Simulation summary

first transition state in the aqueous cleavage of the Si-Sb bond of SiF3-SbH2 (a cluster model of antimony-doped silicon) by HF, 3 further explicit waters, etchant at 1 mol/L, associative path; at this point: Si-F forms and H transfer
functional: ωB97M-V/SMD//B3LYP-D4
Si-Sb Wiberg bond order (bond to the leaving group): 0.97
intrinsic atomic orbital charge on the central Si: 1.61 e
intrinsic atomic orbital charge on the leaving Sb: 0.25 e
Si-F Wiberg bond order (forming bond): 0.14

GaAlSb2 [P-4m2], interstitial Zn, an ordered alloy
functional: hybrid DFT (HSE06)
remark: a lower state may be missing; spin-orbit coupling matters here, and is left out; this method missed its lab check
transition level above valence band (+1/0): 0.90 eV
transition level below conduction band (+1/0): 0.19 eV

gaseous GeCl3(OEt), name: trichloro(ethoxy)germane
functional: CCSD(T)//ωB97X-D3(BJ)
remark: not checked against measurements; the ion is at best metastable
adiabatic ionization energy: 10.25 eV

a-SiO₂ (4.1 OH/nm²), band of the O-H stretch of hydrogen-bonded OH bonded to Si (the lower in wavenumber of 2 such; one mode per cell) at the reacting site before the step O-H* + SiMe3(NEt2) → O-SiMe2(NEt2)* + CH4, 1.5 nm² surface cell
functional: DFT (PBEsol)
remark: not checked against measurements; one small patch, and a learned potential made the glass
infrared intensity (per cell, field normal to the surface): 0.1 km/mol

4H-silicon carbide, defect pair of a substitutional B impurity at the C site and a substitutional Al impurity at the Si site (B_C–Al_Si), 4H polytype, charge -1, spin 1/2, on the hexagonal site of Si and the quasi-cubic site of C, about Cs symmetry, nucleus: Si with 3 C at 1.89 to 1.91 Å and 1 B at 1.91 Å, 1.91 Å from the atom with the most spin, mean of 2 alike
functional: PBEsol on HSE06 geometries
net spin on the atom (in its Voronoi cell): 0.021 electrons

amorphous 2:1:2 indium-gallium-zinc oxide, 11 O atoms (those within 4 Å of the defect) at an O vacancy (charge 0; the missing O was bonded to 2 In, 1 Ga and 1 Zn; nearest metals Zn at 1.5 Å, Ga at 1.6 Å, In at 2.7 Å, In at 2.7 Å and Zn at 3.2 Å)
functional: DFT (r2SCAN)
remark: not checked against measurements; a learned potential made the glass
mean initial-state O 1s binding-energy shift (relative to the same atoms without the defect): 0.00 eV

shorted VN/KNbO₃/VN ferroelectric capacitor (tetragonal P4mm film, all layers (001)-oriented), 16 cation planes thick, ending in NbO2 below and KO above, rock-salt VN strained to fit the film, started as one domain, polarized toward the top interface, polarity named as it started
functional: r²SCAN+rVV10
remark: not checked against measurements; the film split into two opposed domains, so its polarization and field are only means; carriers spilled into the film in r2SCAN+rVV10, so barriers and fields reflect a pinned band edge, not the interface
out-of-plane zero-field polarization of the structure in the film's middle: -1.4 μC/cm²

Ge(100)-(2×1), with one SH and one H on each dimer, and every SH on the same side of the row, etch step (*Ge)2(*GeH)Ge(SH) + HF(g) → (*Ge)2GeF(SH) + *GeH2 (HF breaking the Ge-Ge dimer bond), at a site where one Ge atom starts bonded to S at 2.26, Ge at 2.45, Ge at 2.46, Ge at 2.50 Å, 1.28 nm² cell
functional: r²SCAN+rVV10
length of the new Ge-F bond in the product: 1.78 Å
length of the new Ge-H bond in the product: 1.52 Å